Computed values

compound & system & functional & remark & result \\
\hline
polar orthorhombic (Pca21) Hf0.5Zr0.5O2 with Y on 6.25% of the cation sites and Ta on 6.25% of the cation sites & (001) film at 0% biaxial strain, one quasi-random Hf14Zr14Y2Ta2O64 cell & r2SCAN+rVV10 & - & crystal volume per cation-sublattice site 33.66 Å³; mean displacement of the anions along the polar axis from the cubic fluorite positions 0.285 Å; in-plane film stress, averaged over the two in-plane directions (tensile > 0) 0.0 GPa \\
α-cristobalite SiO2(101) with 4.9 single silanols per nm² & adsorbed product of the step O-HfCl3* + H2O2 → O-HfCl2(OOH)* + HCl (earlier: HfCl4 binds at O-H and loses Cl as HCl), coverage 0.61 per nm² & r2SCAN on r2SCAN+rVV10 geometries & the product may have lower forms & vacuum-level shift upon adsorption (vs. the adsorbate-free surface) 0.01 eV \\